Calculated properties

| Compound | Case | Method | Remark | Result |
|---|---|---|---|---|
| Si3≡C• dangling bond near the SiO<sub>2</sub>/4H-SiC polar-face interfaces, model 4 | 0.8 Å into the 4H-SiC from interface 2, the C face, (000-1), of 4H-SiC against SiO2, total charge 0, reaction: C• + H2 → C-H + H | LC-ωPBE | one path at one site in one model; the same calculation in HSE06 missed its lab check | energy of the initial state relative to the neutral dangling bond alone and H2 in the gas 0.72 eV; energy of the transition state relative to the neutral dangling bond alone and H2 in the gas 0.88 eV; reaction energy from separated reactants to separated products 0.06 eV |
| near-interface Si dangling bond with two Si neighbours and one O neighbour in Al:HfO<sub>2</sub>/SiO<sub>2</sub>/Si(001) | 0.5 Å into the Si from interface 1, the upper (001) face of Si against SiO2, total charge 0, reaction: Si• + H2 → Si-H + H | LC-ωPBE | one path at one site in one model; the same calculation in HSE06 missed its lab check | energy of the initial state relative to the neutral dangling bond alone and H2 in the gas 0.14 eV; energy of the transition state relative to the neutral dangling bond alone and H2 in the gas 1.00 eV; energy of the final state relative to the neutral dangling bond alone and H2 in the gas 0.89 eV; reaction energy from separated reactants to separated products 0.78 eV |
| Si(110) surface covered with SiO<sub>2</sub> | Si dangling bond (backed by three Si, a centre of the Pb family) near the interface, 0.8 Å into the Si from interface 2, total charge 0, reaction: Si• + H2 → Si-H + H | HISS | one path at one site in one model; the released atom ends up bonded, not free; the same calculation in HSE06 missed its lab check | energy of the initial state relative to the neutral dangling bond alone and H2 in the gas 0.20 eV; energy of the transition state relative to the neutral dangling bond alone and H2 in the gas 1.38 eV; energy of the final state relative to the neutral dangling bond alone and H2 in the gas 0.94 eV; reaction energy from separated reactants to separated products 1.15 eV |
| near-interface N dangling bond with two Si back bonds for Si<sub>3</sub>N<sub>4</sub> on polar-oriented Al<sub>0.25</sub>Ga<sub>0.75</sub>N | 5.5 Å into the amorphous Si3N4 from interface 1, the metal face, (0001), of Al0.25Ga0.75N against Si3N4, total charge 0, reaction: N• + H2 → N-H + H | r2SCAN+rVV10 | one path at one site in one model; the released atom ends up bonded, not free; the start is hardly a minimum; not checked against measurements | energy of the initial state relative to the neutral dangling bond alone and H2 in the gas 0.99 eV |
| a Si dangling bond (backed by three O) near the interface of SiO2 on Si0.75Ge0.25(110) strained to Si | 4.3 Å into the amorphous SiO2 from interface 2, total charge 0, reaction: Si• + H2 → Si-H + H | RPBE | one path at one site in one model; the reactants have a lower arrangement; the same calculation in HSE06 missed its lab check | energy of the initial state relative to the neutral dangling bond alone and H2 in the gas 0.66 eV |